Calculated properties

- Cu₂Y₂Sr₃O₅Se₂ (I4/mmm): SevenNet-l3i5 (machine-learned potential) lowest zone-center optical phonon frequency (negative if imaginary) -113.1 cm^-1
- Ag₂Nb (Immm): vdW-DF2 lowest zone-center optical phonon frequency (negative if imaginary) 69.99 cm^-1
- Sn₅Ge₂Pb₃ (R3m): MACE-MPA-0 (machine-learned potential) lowest zone-center optical phonon frequency (negative if imaginary) 16.06 cm^-1
- Ta₂La₂C₃ (C2/m): PET-OMat-S (machine-learned potential) lowest zone-center optical phonon frequency (negative if imaginary) 98.56 cm^-1
- SrNa₄CSe (P6̄m2): MACE-MPA-0 (machine-learned potential) (remark: doubtful: it relaxed to a cell whose proportions differ from the given one's by over 8%) lowest zone-center optical phonon frequency (negative if imaginary) -158.8 cm^-1
- Al₂SnCo (Cmcm): MACE-MPA-0 (machine-learned potential) lowest zone-center optical phonon frequency (negative if imaginary) 80.19 cm^-1
- ZnAu₂IrSc₄ (R3̄m): PET-OMAD-S (machine-learned potential) lowest zone-center optical phonon frequency (negative if imaginary) 50.77 cm^-1
- CdHgSTe (R3m): Stillinger-Weber (force field) lowest zone-center optical phonon frequency (negative if imaginary) 55.76 cm^-1
- Eu2In6Cd (P-3m1): DFT-PBEsol lowest zone-center optical phonon frequency (negative if imaginary) 33.85 cm^-1
- Sc4PdPt3 (R-3m): MACE-MPA-0 (machine-learned potential) lowest zone-center optical phonon frequency (negative if imaginary) 52.82 cm^-1
- ScRuZn5 (P4/mmm): DFT-PBEsol lowest zone-center optical phonon frequency (negative if imaginary) 40.63 cm^-1
- ZrBaN₂ (R3̄m): DFT (LDA) lowest zone-center optical phonon frequency (negative if imaginary) 68.90 cm^-1
- Fe₂Zr₂GeSb (I4̄2d): MACE-MPA-0 (machine-learned potential) lowest zone-center optical phonon frequency (negative if imaginary) 83.56 cm^-1
- CoRh₂As (I4/mmm): DFT-r2SCAN lowest zone-center optical phonon frequency (negative if imaginary) 48.68 cm^-1
- Al₂Ga₂As₃Sb (R3m): PET-MAD-S 1.6 (machine-learned potential) lowest zone-center optical phonon frequency (negative if imaginary) 47.06 cm^-1
- TaFeCa₂O₆ (P4/mmm): MACE-MPA-0 (machine-learned potential) lowest zone-center optical phonon frequency (negative if imaginary) -63.43 cm^-1